a pair of neutral Os and Bi atoms in vacuum (lowest electronic state found, head-on collision, by centre-of-mass energy) was studied in scalar-relativistic ωB97M-V (remark: not checked against measurements; lacks spin-orbit coupling, which matters here), where its distance of closest approach (at 1 eV) equals 2.049 Å, its distance of closest approach (at 3 eV) equals 1.959 Å, its distance of closest approach (at 10 eV) equals 1.797 Å, its distance of closest approach (at 30 eV) equals 1.588 Å and its distance of closest approach (at 100 eV) equals 1.308 Å.